Simulation summary

Compound; System; Theory; Remark; net Rh deposition per ALD cycle at 100 °C [atoms/nm²]
Rh(EtCp)(chd)/purge/O3/purge sequence for thermal Rh ALD on Rh(211); doses: 10 Pa for 2 s then 100 Pa for 10 s, with 5 s purges, chd: 1,3-cyclohexadiene; a mean-field microkinetic model on rev-vdW-DF2 (worse than guessing on published processes); "this model missed its lab check; every site acts as a step edge in the model; the precursor already loosens a ligand as it lands; the model has no sink for the precursor's carbon, so any that stays limits growth; crowding rests on a rough rule; saturation is unsure, as dense layers rebuild the surface; no growth of Rh, with solid RhO2 favoured; that may be false, as this functional puts deposition too far uphill"; 0.00